Computed values

C solute diffusion along the fcc-Cu Σ7 (321)/[-111] symmetric tilt GB; RPBE (remark: the same calculation in r2SCAN missed its lab check); Q = E_f + Em along [-111] (E_f = 0 if no defect must form): 0.63 eV; Q = E_f + Em along [1-45] (E_f = 0 if no defect must form): 0.63 eV; activation energy difference relative to bulk diffusion, along the easiest direction: -0.43 eV; minimum Qgb plus segregation energy, relative to lattice diffusion: -0.89 eV
Co diffusion along the Σ7 (21-30)[0001] symmetric tilt grain boundary in hcp Ru; DFT (r2SCAN) (remark: this method missed its lab check; may depend on the cell's width); Q = E_f + Em along [0001] (E_f = 0 if no defect must form): 2.15 eV; activation energy difference relative to bulk diffusion, along the easiest direction: -2.66 eV; minimum Qgb plus segregation energy, relative to lattice diffusion: -3.23 eV